Simulation summary

At the PBE level, the (010) facet of ordered TaAs0.5P0.5 (Imm2) (6.8 Å film) shows an E_vac − EF of 4.54 eV. According to LDA, the (10-10) surface of HfZr2N3 (P-3m1) (11.0 Å film) has an E_vac − EF of 4.00 eV. According to PBEsol, the (001) facet of Ni3In2Bi2 (C2/m) (15.4 Å film) has an E_vac − EF of 3.97 eV. According to PBEsol, the (010) facet of HfTaSi (Ima2) (9.5 Å film) has an E_vac − EF of 3.52 eV. According to r2SCAN, the (110) facet of Li7Sn2 (Cmmm) (11.9 Å film) has an E_vac − EF of 3.77 eV. At the PBE+D3(BJ) level, a two-dimensional (2D) nanosheet of ordered HfTe1.5S1.5 (Pm) (2 layers) shows an E_vac − EF of 4.79 eV. At the BLYP level, the (001) facet of rock-salt cadmium oxide (11.8 Å film) (remark: doubtful) shows an E_vac − EF of 4.72 eV. According to RPBE, the (10-11) facet of PdIr (R-3m) (7.1 Å film) has an E_vac − EF of 4.71 eV. According to PBEsol, the (111) facet of Pt3Cd (Pm-3m) (4.6 Å film) has an E_vac − EF of 5.14 eV. According to PBE+D3(BJ), the (001) facet of sulfur (Cmmm) (10.3 Å film) has an E_vac − EF of 5.56 eV. Measurements on S (Fddd) find a work function of 5.4 eV. At the PBE level, a sheet of MoReS4 shows an E_vac − EF of 4.50 eV. At the r2SCAN level, the (10-10) facet of Zr2CN (R-3m) (4.7 Å film) shows an E_vac − EF of 4.15 eV. At the r2SCAN level, the (0001) facet of Ir3Pt (P63/mmc) (6.7 Å film) shows an E_vac − EF of 5.63 eV. According to r2SCAN, the (001) facet of LiCoAs (P4/nmm) (12.3 Å film) has an E_vac − EF of 2.92 eV. According to PBE, a two-dimensional (2D) nanosheet of ordered Sn0.5Ge0.5TeSe has an E_vac − EF of 5.10 eV. At the PBE level, the (11-20) facet of AlCu (P-6m2) (8.4 Å film) shows an E_vac − EF of 4.12 eV. At the r2SCAN level, the (111) facet of AuCu3-type YIn3 (7.9 Å film) shows an E_vac − EF of 3.94 eV. According to r2SCAN+rVV10, a two-dimensional (2D) nanosheet of ordered MoS0.75Te1.25 (Pm) (1 layer) (remark: doubtful) has an E_vac − EF of 5.10 eV. According to r2SCAN, the (11-20) facet of HfWN2 (P-6m2) (5.9 Å film) has an E_vac − EF of 4.25 eV. At the PBEsol level, the (110) facet of MnFe (P4/mmm) (10.3 Å film) (remark: doubtful) shows an E_vac − EF of 4.87 eV. According to PBEsol, Cl at the Se position (Cl_Se) in a sheet of MoSSe (8.33% Cl) (remark: doubtful) has an E_vac − EF of 3.91 eV. According to optB88-vdW, the (100) facet of LaRhGe3 (I4mm) (8.9 Å film) has an E_vac − EF of 4.03 eV. According to PBE, the (001) facet of rock-salt niobium carbide (6.7 Å film) has an E_vac − EF of 3.52 eV. In experiments on NbC (Fm-3m), the work function is 4.02 eV (298 K). According to r2SCAN+D3(BJ), a two-dimensional (2D) nanosheet of CuSnO2 (P4mm) (2 layers) (remark: doubtful) has an E_vac − EF of 4.98 eV. According to PBE, the (001) facet of Sr2CuO4 (I4/mmm) (12.1 Å film) has an E_vac − EF of 3.64 eV. According to LDA, the (001) facet of Zintl phase NaIn (5.6 Å film) has an E_vac − EF of 3.27 eV. At the r2SCAN level, the (10-10) facet of TiNb3Ru6Al2 (P-3m1) (3.8 Å film) shows an E_vac − EF of 4.21 eV. According to PBE+D3(BJ), a two-dimensional (2D) nanosheet of WMo2ReS8 (Pm) (2 layers) has an E_vac − EF of 4.14 eV. At the r2SCAN level, the (001) facet of rock-salt yttrium monoselenide (Fm-3m) (8.5 Å film) shows an E_vac − EF of 2.42 eV. According to PW91, the (11-20) surface of WC-type NbN (P-6m2) (7.3 Å film) has an E_vac − EF of 3.67 eV. In the lab, NbN (phase not stated) shows a work function of 3.92 eV. According to PBEsol, a (11-20) surface slab of calcium magnesium silicide (about 9 Å thick (on the ordered crystal's own axes), with Ag for the outermost Mg) has an E_vac − EF of 3.58 eV. At the PBEsol level, the (100) facet of D022 vanadium trialuminide (7.5 Å film) shows an E_vac − EF of 4.51 eV.